Formula	Symmetry	Method	Result
KAsTeO6	P312	r²SCAN shifted to the HSE06 gap	direct absorption onset at α = 1 μm⁻¹ 5.38 eV; calculated onset–gap separation (E_onset − E_gap) 0.46 eV; direct absorption onset at α = 10 μm⁻¹ 5.69 eV; absorption coefficient at 589 nm from direct transitions 0.00 per μm; maximum theoretical PV efficiency for a 0.5-micrometer-thick absorber (direct absorption only) 0.0 %
Sr2RhCu3Sn4	P-4m2, No. 115	r2SCAN meta-GGA	number of 4d electrons per rhodium atom in filled states 8.6; mean energy of the filled rhodium 4d states measured from the Fermi level -2.22 eV; number of 3d electrons per copper atom in filled states 9.8; mean energy of the filled copper 3d states measured from the Fermi level -3.24 eV; number of 5s electrons per tin atom in filled states 1.6; mean energy of the filled tin 5s states measured from the Fermi level -7.51 eV
Y2Rh6B	Fm-3m, No. 225	r2SCAN meta-GGA	unscreened Drude plasma energy 5.34 eV; energy of the lowest-lying plasmon 11.81 eV; fraction of incident sunlight absorbed by an opaque specimen 39 %; luminous transmittance of a 10 nm thick film 26 %; average interband dielectric loss factor ε″ over the 800–2500 nm band 39
BaMgAu4Zn2	R-3m, No. 166	r2SCAN meta-GGA	Drude plasma frequency 5.09 eV; RMS Fermi velocity 7.58 ×10⁵ m/s; ρ·λ 16.2 ×10⁻¹⁶ Ω m²; lowest plasma frequency ωp 3.07 eV; maximum Drude plasma frequency 5.84 eV; product of resistivity and electron mean free path along the most favourable axis 13.0 ×10⁻¹⁶ Ω m²
C8H12N2O6	P2_1/c, No. 14	r²SCAN+rVV10 shifted to the HSE06 gap	refractive index at 589 nm for light polarized at 17° to a 1.61; refractive index along the b axis at 589 nm 1.79; index of refraction at 589 nm for light polarized 25° from the c-axis 1.86
PuHSe	P-6m2, No. 187	r2SCAN meta-GGA	site-resolved magnetic moment (Pu) 4.28 μB; site-resolved magnetic moment (Se) -0.08 μB
K2NaHgCl5	Cmc2_1, No. 36	r²SCAN+rVV10	number of 3p electrons per potassium atom in filled states 6.0; mean energy of the filled potassium 3p states measured from the valence band edge -11.30 eV; number of 5d electrons per mercury atom in filled states 10; mean energy of the filled mercury 5d states measured from the valence band edge -5.03 eV; number of 3p electrons per chlorine atom in filled states 5.7; mean energy of the filled chlorine 3p states measured from the valence band edge -1.19 eV
Mn3Rh4Al	Pmmm, No. 47	r2SCAN meta-GGA	elastic stiffness constant C11 295 GPa; elastic stiffness constant C12 141 GPa; elastic stiffness constant C13 138 GPa; elastic stiffness constant C22 313 GPa; elastic stiffness constant C23 95.3 GPa; elastic stiffness constant C33 315 GPa